Simulation summary

[PBEsol] Nb₅In₂Sn intermetallic (space group I4/mmm, tetragonal): volume = 18.6 Å³ per atom